Simulation summary

## FePtNi2 in P4/mmm
r2SCAN results
lattice constant a: 3.660 Å
lattice constant c: 3.660 Å

## Cu3Au-type Cu3Pt, Pt-site Pb, 1 out of 8
r2SCAN results
lattice constant a: 3.709 Å
mean distance from the doped site to its 12 nearest neighbours: 2.694 Å
change in volume per atom: 2.107 %

## Mg3CdZn4O8 in C2, Al substituting for Zn (site 2 of 3), 25% Al
r2SCAN results
lattice constant a: 7.745 Å
lattice constant b: 8.025 Å
lattice constant c: 6.582 Å
mean distance from the doped site to its 4 nearest neighbours: 1.792 Å
change in volume per atom: -0.377 %

## Rh3Ni3Cu2Al8 in P4/mmm
r2SCAN results
lattice constant a: 4.153 Å
lattice constant c: 11.71 Å

## orthorhombic Al2In5Sb7 in No. 44
r2SCAN results
lattice constant a: 4.557 Å
lattice constant b: 31.88 Å
lattice constant c: 6.440 Å

## scrutinyite (PbO2), Pb-site Sc, 1 out of 8
r2SCAN results
lattice constant a: 4.960 Å
lattice constant b: 6.009 Å
lattice constant c: 5.480 Å
mean distance from the doped site to its 6 nearest neighbours: 2.113 Å
change in volume per atom: -0.691 %

## trigonal CoRu2 in No. 164, Ru-site Fe, 1 out of 18
r2SCAN results
lattice constant a: 2.647 Å
lattice constant c: 6.361 Å
mean distance from the doped site to its 12 nearest neighbours: 2.642 Å
change in volume per atom: -0.388 %

## monoclinic Al11RuY in No. 12, Y-site Sc, 1 out of 4
r2SCAN results
lattice constant a: 5.191 Å
lattice constant b: 12.60 Å
lattice constant c: 7.014 Å
mean distance from the doped site to its 20 nearest neighbours: 3.320 Å
change in volume per atom: -0.548 %